Simulation summary

Within detailed balance with unit sticking on RPBE//rev-vdW-DF2, CH3CCH adsorbed on Mo(321) (remark: the same calculation in rev-vdW-DF2 missed its lab check on binding energies) is found to have a log10 k_des(200 °C) in s⁻¹ of -12.2, a log10 k_des(300 °C) in s⁻¹ of -7.1 and a log10 k_des(400 °C) in s⁻¹ of -3.5.